{"compound": "Ru1 Si3 Zr2", "space_group": "P63/mmc", "method": "DFT (r2SCAN)", "density [g/cm^3]": 6.676, "average distance from each atom to its closest neighbor [Å]": 2.628, "lattice parameter along the a axis [Å]": 5.167, "lattice parameter c [Å]": 7.912, "average nearest-neighbor distance at the 6-coordinate Ru site [Å]": 2.496}
{"compound": "Eu1 La1 Mn2 O6", "space_group": "P4/mmm", "method": "DFT-PBEsol", "density [g/cm^3]": 7.420, "average distance from each atom to its closest neighbor [Å]": 2.061, "lattice parameter along the a axis [Å]": 3.816, "lattice parameter c [Å]": 7.635, "average nearest-neighbor distance at the 6-coordinate Mn site [Å]": 1.909}
{"compound": "Sr1 Te3", "space_group": "P-421m", "method": "hybrid DFT (HSE06)", "density [g/cm^3]": 5.889, "average distance from each atom to its closest neighbor [Å]": 2.971, "lattice parameter along the a axis [Å]": 7.874, "lattice parameter c [Å]": 4.278, "Te-site bond distance averaged over the first neighbor shell [Å]": 2.784}
{"compound": "Ge1 Nb2", "space_group": "I4/mmm", "method": "DFT (r2SCAN)", "density [g/cm^3]": 8.375, "average distance from each atom to its closest neighbor [Å]": 2.823, "lattice parameter along the a axis [Å]": 3.439, "lattice parameter c [Å]": 8.663, "average nearest-neighbor distance at the 10-coordinate Ge site [Å]": 2.838}
{"compound": "As1 Bi1 Co2 S2", "space_group": "P21", "method": "hybrid DFT (HSE06)", "density [g/cm^3]": 8.086, "average distance from each atom to its closest neighbor [Å]": 2.326, "lattice parameter along the a axis [Å]": 5.748, "b lattice parameter [Å]": 5.757, "lattice parameter c [Å]": 5.782, "cell angle beta (conventional cell) [degrees]": 90.82}
{"compound": "Cr1 Sn3", "space_group": "I4/mmm", "method": "DFT (r2SCAN)", "density [g/cm^3]": 7.082, "average distance from each atom to its closest neighbor [Å]": 3.210, "lattice parameter along the a axis [Å]": 4.567, "lattice parameter c [Å]": 18.35, "average nearest-neighbor distance at the 12-coordinate Sn site [Å]": 3.234}
{"compound": "Cu1 Ni1 P1 Te2", "space_group": "Cmc21", "method": "DFT (r2SCAN)", "density [g/cm^3]": 6.736, "average distance from each atom to its closest neighbor [Å]": 2.458, "lattice parameter along the a axis [Å]": 3.778, "b lattice parameter [Å]": 17.37, "lattice parameter c [Å]": 6.139, "average nearest-neighbor distance at the 6-coordinate Ni site [Å]": 2.489}
{"compound": "As1 Se2", "space_group": "P-3m1", "method": "DFT-PBEsol", "density [g/cm^3]": 6.096, "average distance from each atom to its closest neighbor [Å]": 2.680, "lattice parameter along the a axis [Å]": 3.801, "lattice parameter c [Å]": 5.069, "average nearest-neighbor distance at the 6-coordinate Se site [Å]": 2.822}
{"compound": "H1 In1 S1", "space_group": "P-6m2", "method": "DFT-PBEsol", "density [g/cm^3]": 5.735, "average distance from each atom to its closest neighbor [Å]": 2.332, "lattice parameter along the a axis [Å]": 3.620, "lattice parameter c [Å]": 3.772, "average nearest-neighbor distance at the 3-coordinate In site [Å]": 2.090}
{"compound": "Hg3 Pb2 Se1 Te4", "space_group": "Immm", "method": "DFT (r2SCAN)", "density [g/cm^3]": 8.894, "average distance from each atom to its closest neighbor [Å]": 3.013, "lattice parameter along the a axis [Å]": 4.319, "b lattice parameter [Å]": 6.404, "lattice parameter c [Å]": 21.68, "average nearest-neighbor distance at the 6-coordinate Hg site [Å]": 3.091}
{"compound": "Cu1 Fe8 Pt1", "space_group": "Cmmm", "method": "DFT-PBEsol", "density [g/cm^3]": 10.12, "average distance from each atom to its closest neighbor [Å]": 2.420, "lattice parameter along the a axis [Å]": 4.017, "b lattice parameter [Å]": 20.11, "lattice parameter c [Å]": 2.866, "average nearest-neighbor distance at the 8-coordinate Cu site [Å]": 2.504}
{"compound": "Cs1 F6 In1 Zn1", "space_group": "P312", "method": "DFT-PBEsol", "density [g/cm^3]": 4.154, "average distance from each atom to its closest neighbor [Å]": 2.155, "lattice parameter along the a axis [Å]": 5.555, "lattice parameter c [Å]": 6.389, "average nearest-neighbor distance at the 6-coordinate In site [Å]": 2.090}
{"compound": "Sb2 Y1", "space_group": "P4/nmm", "method": "DFT-PBEsol", "density [g/cm^3]": 6.898, "average distance from each atom to its closest neighbor [Å]": 3.087, "lattice parameter along the a axis [Å]": 4.182, "lattice parameter c [Å]": 9.152, "average nearest-neighbor distance at the 9-coordinate Y site [Å]": 3.183}
{"compound": "Ag1 Ge2 Zr1", "space_group": "P4/nmm", "method": "DFT (r2SCAN)", "density [g/cm^3]": 7.915, "average distance from each atom to its closest neighbor [Å]": 2.759, "lattice parameter along the a axis [Å]": 3.862, "lattice parameter c [Å]": 9.690, "average nearest-neighbor distance at the 12-coordinate Zr site [Å]": 3.008}
{"compound": "Ca4Zr3O10", "space_group": "I4/mmm", "method": "hybrid DFT (HSE06)", "density [g/cm^3]": 4.135, "average distance from each atom to its closest neighbor [Å]": 2.159, "lattice parameter along the a axis [Å]": 4.103, "lattice parameter c [Å]": 28.33, "average nearest-neighbor distance at the 6-coordinate Zr site [Å]": 2.054}
{"compound": "Y2Pt3PdZn2", "space_group": "P3m1", "method": "DFT (r2SCAN)", "density [g/cm^3]": 11.20, "average distance from each atom to its closest neighbor [Å]": 2.697, "lattice parameter along the a axis [Å]": 4.364, "lattice parameter c [Å]": 8.993, "average nearest-neighbor distance at the 6-coordinate Zn site [Å]": 2.627}